Computed values

CoCp2 adsorbed on α-cristobalite SiO2(101) with 4.9 F per nm², adsorbed without dissociation, 0.61/nm²
functional: r²SCAN+rVV10
closest nonbonded contact between adsorbate H and surface Si: 2.95 Å
largest Co-C bond length change upon adsorption: 0.068 Å
largest change in carbon-carbon bond length on adsorption: -0.031 Å

bixbyite Y₂O₃, Ti(Y) center, minimum-energy configuration at every charge state
functional: hybrid DFT (HSE06)
remark: not checked against measurements
defect relaxation volume in charge state -1 at EF = E_VBM: -3.3 Å³
relaxation volume of the defect with charge -1, electron chemical potential at the CBM: -8.0 Å³

GaN, Li(Ga)–Ge(Ga) center, charge +1, spin 1, about C1 symmetry, nucleus: Ga with 4 N at 1.93 to 1.95 Å, 3.88 Å from the atom with the most spin
functional: hybrid DFT (HSE06)
remark: the isotropic part lacks core polarization
⁶⁹Ga isotropic hyperfine coupling: -54.5 MHz
axial hyperfine coupling constant b of ⁶⁹Ga (with A∥ = a + 2b): 1.11 MHz

a Si dangling bond (backed by three C) near the interface of SiO2 on 4H-SiC(11-20), 0.8 Å into the 4H-SiC from interface 1, total charge 0, reaction: Si-H + H2O → Si-OH + H2
functional: r²SCAN+rVV10 + transition-state theory with a kT/h prefactor
remark: one path at one site in one model; more than one step, with one saddle converged; the products have a lower arrangement; not checked against measurements
log10 of the ZPE-corrected reverse rate constant in s⁻¹ at 125 °C: 9.1
log10 of the ZPE-corrected reverse rate constant in s⁻¹ at 400 °C: 10.9

O vacancy with 2 neighboring O replaced by 2 N, near the a-Al₂O₃/a-InGa₃Zn₂O₈ interface, 0.3 Å into the a-InGa₃Zn₂O₈ from interface 1
functional: TASK
remark: one site in one model; involves a charge at which two N have bonded as N2 or its anion; the defect moves or rebonds away from this site; includes a wider rearrangement of the stack; an unsure charge correction; the same calculation in HSE06 missed its lab check
+6/+3 CTL referenced to the VBM of amorphous InGa₃Zn₂O₈: 1.21 eV

Si-terminated bare CoSi₂(111) surface (outermost trilayer Si-Co-Si), Cl atom (in Cl2MoO; bonded to Mo, and to Si of the surface) of reacted MoOCl4 (split into Cl2MoO (on Co and Si), Cl (on Si) and Cl (on Co and Si)), 0.91 nm⁻² coverage
functional: RPBE ΔSCF on r²SCAN+rVV10 geometries
remark: its lab check passed, but had no case like this; other products may be lower
Cl 2p3/2 core-level binding energy relative to EF (calibrated against one experimental peak): 198.45 eV

polar Pca2₁ ZrO₂ containing Ga on 6.25% of cation sites together with compensating O-site vacancies on 1.56% of O sites, biaxially strained (-2%) (001) film, single Zr₃₀Ga₂O₆₃ SQS, coherent polarization reversal through the tetragonal structure
functional: r²SCAN+rVV10
transition-state cell volume normalized per cation site: 32.88 Å³
theoretical VBM–CBM gap (at the transition state): 4.00 eV

monoclinic HfO2 [P21/c], Ba on Hf's site next to a vacancy of O, charge +1, spin 1/2, on the O site with 3 Hf at a mean 2.08 Å, about C1 symmetry, nucleus: Hf with 7 O at 2.06 to 2.25 Å, 3.39 Å from the atom with the most spin
functional: hybrid DFT (HSE06)
remark: this charge is never the stable one
atomic spin population (Voronoi partitioning): -0.002 electrons
d contribution to the site's PAW-sphere spin magnetisation: -0.002 electrons

wet-etch step in which H₂SO₄ in water breaks the Ga-O bond of the Ga₂O₃ cluster model Ga(OH)₂(H₂O)-OGa(OH)₂(H₂O), 3 extra explicit H2O, [preassociated etchant] = 1 M, via initial coordination of the entering group to the metal
functional: PBE0-D3(BJ)/SMD//B3LYP-D4
remark: this method missed its lab check; includes the metal's uptake of water; the metal may hold too few waters; forms with a further bridge, which can be much lower, were left out
ΔG(separated reactants → reactant complex) at 25 °C: -51.6 kJ mol⁻¹
G_rel of the 1st TS (forming Ga–O bond, 25 °C, zero at separated reactants): -31.3 kJ mol⁻¹
free energy of the second transition state (Ga–O bond breaking and hydrogen transfer) with respect to the isolated reactants at 25 °C: -10.2 kJ mol⁻¹
relative free energy of the product complex (PC) at 25 °C, with the sum of the isolated reactants set to zero: -56.5 kJ mol⁻¹

polar Pca2₁ ZrO₂ containing Ca on 6.25% of cation sites together with compensating O-site vacancies on 3.12% of O sites, biaxially strained (+2%) (001) film, single Zr₃₀Ca₂O₆₂ SQS, coherent polarization reversal by exchange of the polar and nonpolar spacer layers
functional: HSE06 on r²SCAN+rVV10 geometries
remark: the polar phase is strongly distorted
theoretical VBM–CBM gap (at the transition state): 5.23 eV

tetragonal GeO₂, Tc(Ge) center, charge +1, spin 1, about C2h symmetry, nucleus: Tc with 6 O at 1.91 to 1.94 Å, part of the defect and with the most spin
functional: hybrid DFT (HSE06)
remark: the ground state is unsure
atomic spin population (Voronoi partitioning): 1.572 electrons
s contribution to the site's PAW-sphere spin magnetisation: 0.008 electrons
site-projected net spin of p character (PAW sphere): 0.006 electrons
d contribution to the site's PAW-sphere spin magnetisation: 1.534 electrons
f-electron spin density integrated over the atomic PAW sphere: 0.002 electrons

amorphous Ga-Zn oxide (Ga:Zn = 1:5), O atom (bonded to 4 Zn; 3.78 Å from the defect) (the lower in coupling of 2 such) at interstitial H (charge -1; as a hydroxyl; nearest metals Zn at 2.3 Å, Zn at 2.4 Å, Zn at 2.6 Å, Ga at 2.6 Å and Zn at 2.6 Å)
functional: DFT (r2SCAN)
remark: such values missed their lab check; a learned potential made the glass; metals trap two of the electrons, and in HSE06 such forms are almost never as stable as charge +1; includes a lasting rearrangement of the glass
¹⁷O QCC (C_Q): -0.98 MHz
EFG asymmetry parameter η: 0.43

silicon (100) surface in the 2×1 reconstruction with one fluorine atom at each end of every dimer, etch step (*Si)2SiF2 + Cl2(g) → (*Si)SiClF2 + *SiCl (Cl2 breaking the Si-Si back bond; once the site has reacted with 1 F2), simulation box with 1.18 nm² in-plane area
functional: r²SCAN+rVV10
remark: not checked against measurements; the molecule's second half may instead land elsewhere or escape
reaction energy from separated reactants to product: -2.59 eV

bare Ir(111), ordered monolayer of the alcohol C18H38O (R-OH → RO* + ½ H2, R = octadecyl), 5.24 molecules per nm², 1 per cell
functional: rev-vdW-DF2
remark: this kind of calculation missed its lab check
monolayer height, measured from the uncoated surface's highest atom to the molecules' highest atom with H omitted: 24.6 Å

monoclinic ZrO₂, Sc(Zr)–Cl(O) center, charge -1, spin 1/2, on the O site with 3 Zr at a mean 2.09 Å, about C1 symmetry, nucleus: Zr with 7 O at 2.05 to 2.30 Å, 5.6 Å from the atom with the most spin
functional: DD-PBE0 on HSE06 geometries
remark: not checked against measurements
⁹¹Zr nuclear quadrupole coupling constant (NQCC): -25.7 MHz

amorphous ZrO2 on amorphous Al2O3, O vacancy (charge +1; spin moment 1 μB; 5.7 Å into the amorphous ZrO2 from the interface; nearest its centre are Zr at 2.1 Å, Zr at 2.1 Å and Zr at 2.2 Å) in a stack
functional: PBEsol on HSE06 geometries
remark: atoms' shifts narrowly missed their lab check; one small model of the interface
defect-induced initial-state Zr 3d binding-energy shift for one atom 2.1 Å from the defect center (lower-valued of 2 site types at that distance): 0.05 eV
initial-state ΔBE(Zr 3d) due to the defect (single atom, higher ΔBE of 2 site types 2.1 Å from defect center): 0.22 eV
initial-state Zr 3d XPS shift produced by the defect at a single atomic site 2.2 Å from its center: 0.14 eV
initial-state O 1s XPS shift produced by the defect at a single atomic site 2.3 Å from its center: 0.48 eV
initial-state O 1s XPS shift produced by the defect at a single atomic site 2.4 Å from its center: 0.44 eV
initial-state O 1s XPS shift produced by the defect at a single atomic site 2.5 Å from its center: 0.34 eV